DFT results

Crystal  Theory  Result
Σ9(114) GB in iridium containing a monovacancy at the large-volume site  PET-MAD (a learned potential)  energy of segregation per defect -1.02 eV; GB energy 1.79 J m⁻²; excess volume ΔV/A 0.394 Å
Cu Σ7(123) GB with interstitial C at site 1 and substitutional C at the compressed site  r2SCAN (our DFT code, on a learned potential's structure, mesh ang: 32)  energy of segregation per defect -1.20 eV; GB energy -0.635 J m⁻²
Σ9(221) grain boundary in Ir with H in hole 1 and H in hole 2 and H in hole 3  r2SCAN (VASP, on a learned potential's structure, mesh ang: 32)  energy of segregation per defect -0.664 eV
a Σ3(112) grain boundary in Mo with C in hole 1, in a 2-fold cell  PET-MAD (a learned potential)  energy of segregation per defect -1.28 eV; excess volume ΔV/A 0.300 Å
Ru (10-11) GB with C_i (site 1) + V_Ru (tight site)  PET-MAD (a learned potential)  energy of segregation per defect -0.942 eV; GB energy 0.849 J m⁻²; excess volume ΔV/A 0.719 Å
a Σ3(111) grain boundary in Cu with its roomy atom taken out and its tight atom taken out, in a 3-fold cell  PET-MAD (a learned potential)  energy of segregation per defect -0.0462 eV; excess volume ΔV/A 0.968 Å
Σ13(134) grain boundary in copper with sulfur segregated to interstitial site 1  r2SCAN meta-GGA  energy of segregation per defect -0.788 eV; GB energy 0.571 J m⁻²; excess volume ΔV/A 0.695 Å
Mo Σ13(320) GB with interstitial S at site 2 and substitutional S at the small-volume site  PET-MAD (a learned potential)  energy of segregation per defect -2.55 eV; GB energy -0.59 J m⁻²; excess volume ΔV/A 0.676 Å
Cl-doped Rh Σ11(113) grain boundary (substitution at the loose site)  PET-MAD (a learned potential)  energy of segregation per defect -0.95 eV; GB energy -0.841 J m⁻²; excess volume ΔV/A 1.69 Å
a Σ27(115) grain boundary in Ir with Si in hole 1  PET-MAD (a learned potential)  energy of segregation per defect -0.798 eV; excess volume ΔV/A 0.631 Å
a Σ13(510) grain boundary in W with Si in hole 1 and Si for its roomy atom  PET-MAD (a learned potential)  energy of segregation per defect -1.29 eV; excess volume ΔV/A 1.22 Å
second structure of the Σ = 5 (210) boundary in copper with C occupying interstice 1, one O atom in each of interstices 2 and 3, and another C replacing the Cu atom at the roomy site  r2SCAN meta-GGA  energy of segregation per defect -1.14 eV; GB energy -1.45 J m⁻²; excess volume ΔV/A 1.46 Å; grain boundary specific resistivity 2.088 fΩ m²
second form of the Σ11(332) GB in molybdenum with an interstitial oxygen impurity in cavity 1  PET-MAD (a learned potential)  energy of segregation per defect -2.35 eV; GB energy 1.58 J m⁻²; excess volume ΔV/A 0.233 Å
Σ11(113) iridium grain boundary co-doped with interstitial boron (site 1) and interstitial hydrogen (site 2)  r2SCAN meta-GGA  energy of segregation per defect -0.694 eV; GB energy -1.21 J m⁻²; excess volume ΔV/A 0.784 Å; grain boundary specific resistivity 0.5535 fΩ m²
Rh Σ5(210) GB with F_i (site 1) + H_i (site 2)  PET-MAD (a learned potential)  energy of segregation per defect -0.996 eV; excess volume ΔV/A 0.947 Å
Σ5(310) grain boundary in W with H at interstitial site 1 (2-fold supercell)  r2SCAN (our DFT code, relaxing)  energy of segregation per defect -1.04 eV; excess volume ΔV/A 0.339 Å; grain boundary specific resistivity 1.109 fΩ m²
(10-13) grain boundary in ruthenium with oxygen filling interstice 1 and sulfur replacing the host atom at the open site  PET-MAD (a learned potential)  energy of segregation per defect -0.958 eV; GB energy -0.755 J m⁻²; excess volume ΔV/A 0.966 Å
a Σ17(530) grain boundary in W, second form, with B in hole 1 and C in hole 2  r2SCAN (our DFT code, on a learned potential's structure, coarse mesh)  energy of segregation per defect -3.73 eV; GB energy -1.13 J m⁻²
vacancy-containing (21-30) grain boundary in ruthenium (expanded site and compressed site both vacant)  PET-MAD (a learned potential)  energy of segregation per defect -0.869 eV; GB energy 2.96 J m⁻²; excess volume ΔV/A 0.684 Å
Σ17(530) grain boundary in Cu (structure 2) with O at interstitial site 1  r2SCAN meta-GGA  energy of segregation per defect -1.02 eV; GB energy 0.869 J m⁻²; excess volume ΔV/A 0.628 Å; grain boundary specific resistivity 0.5017 fΩ m²
Cu Σ11(332) grain boundary with O at interstitial site 1 and S substituted at the tight site  r2SCAN meta-GGA  energy of segregation per defect -0.497 eV; excess volume ΔV/A 0.841 Å
Σ17(410) GB in W with F occupying interstitial position 1  PET-MAD (a learned potential, grain ang: 16, relaxed ang: 12)  energy of segregation per defect -4.22 eV; excess volume ΔV/A 0.494 Å
B-decorated Cu Σ3(111) grain boundary (interstitial site 1 plus the tight substitutional site)  r2SCAN (our DFT code, relaxing)  energy of segregation per defect -0.515 eV; GB energy -2.97 J m⁻²; excess volume ΔV/A 2.30 Å; grain boundary specific resistivity 0.6182 fΩ m²
Rh Σ5(210) GB with S_i (site 1) + B_i (site 2)  r2SCAN (our DFT code, on a learned potential's structure, coarse mesh)  energy of segregation per defect -1.22 eV; GB energy -0.956 J m⁻²